First-principles data

According to HSE06 on r2SCAN+rVV10 geometries, a 6-layer stack of BN in Ab Ca Ab Bc Ab Bc stacking (stacking written from the bottom layer up, anion sites capitalized) (remark: not checked against measurements) has a VBM weight on layer 6 from the bottom of 0.00 %, a CBM energy at the M point referenced to the top-surface vacuum level of -0.894 eV, a contribution of layer 1 from the bottom to the conduction band minimum of 2 %, a contribution of layer 2 from the bottom to the conduction band minimum of 12 %, a contribution of layer 3 from the bottom to the conduction band minimum of 23 % and a contribution of layer 4 from the bottom to the conduction band minimum of 45 %. At the HSE06 on r2SCAN+rVV10 geometries level, a 6-layer MoS<sub>2</sub> slab with layer registry AbA BcB CaC AbA BcB AbA, anions in capitals (stacking written from the bottom layer up, anion sites capitalized) (remark: not checked against measurements) shows a VBM weight on layer 6 from the bottom of 9 %, a CBM energy at the K point referenced to the top-surface vacuum level of -4.369 eV, a contribution of layer 1 from the bottom to the conduction band minimum of 100 %, a contribution of layer 2 from the bottom to the conduction band minimum of 0.00 %, a contribution of layer 3 from the bottom to the conduction band minimum of 0.00 % and a contribution of layer 4 from the bottom to the conduction band minimum of 0.00 %.